NbPd2Pt5 (space group I4/mmm)
functional: DFT (r2SCAN)
mean Nb Bader volume: 11.2 Å3
mean Pd Bader volume: 14.7 Å3
mean Pt Bader volume: 16.5 Å3

HfZrAs2 (space group P63mc, #186)
functional: DFT (r2SCAN)
Hf-5d N(E_F) per eV per Hf atom: 0.48
Zr-4d N(E_F) per eV per Zr atom: 0.63
As-4s N(E_F) per eV per As atom: 0.003
As-4p N(E_F) per eV per As atom: 0.045

HfRh4Ga3 (space group P4/mmm, #123)
functional: DFT (r2SCAN)
real permittivity ε′ at 633 nm: 9.3
ε″(633 nm): 16

NaAgPdF6 (space group P-31c, #163)
functional: DFT (r2SCAN)
principal component of the electric field gradient at the sodium site: 0.63 ×10²¹ V/m²
EFG asymmetry (Na): 0.00
abs(C_Q) for Na: 1.57 MHz
highest Na NQR frequency: 0.787 MHz
principal component of the electric field gradient at the silver site: -0.06 ×10²¹ V/m²
EFG asymmetry (Ag): 0.00